First-principles data

DFT (PBE) run on AuCu2I3 in P3m1 finished: hole mass (harmonic mean over directions) = 0.360 m_e
DFT (PBE) run on TiSnSe4 in Imma finished: energy of formation = -0.67 eV/atom
DFT (PBE) run on monoclinic As1 Ga1 In2 Sb2 in Cm, monoclinic finished: mean distance from the As site to its 4 nearest neighbours = 2.650 Å
MACE-MPA-0 (machine-learned potential) run on orthorhombic As1 I1 Sr1 Zn1 in Pmm2, orthorhombic (remark: doubtful: it relaxed to a cell whose proportions differ from the given one's by over 8%) finished: volume = 39.7 Å³/atom
DFT-LDA run on Ta3TiC4 in Pmmm, +3% uniaxial strain along [010], other dimensions held (remark: doubtful: the k-mesh, or the interpolation on it, may be too coarse) finished: density of states within about 0.2 eV of the Fermi level = 0.325 states/eV per atom
DFT (PBE) run on hexagonal ordered Ta0.5Nb0.5Co2 in P-6m2, hexagonal, (0001) in-plane biaxial strain of -1.6% finished: strain normal to the (0001) plane = 1.273 %
r2SCAN meta-GGA run on monoclinic F8 Li5 Ni1 in C2/m, monoclinic finished: net moment = 0.21 μB/atom
DFT (PBE) run on trigonal Co2 Ir1 in P3m1, trigonal, under 6 GPa pressure finished: lattice constant a = 2.624 Å, lattice constant c = 12.18 Å, density = 14.18 g/cm³, mean distance to the nearest neighbour = 2.506 Å, shortest distance from Ir to its first shell of neighbours = 2.568 Å, longest distance from Ir to its first shell of neighbours = 2.624 Å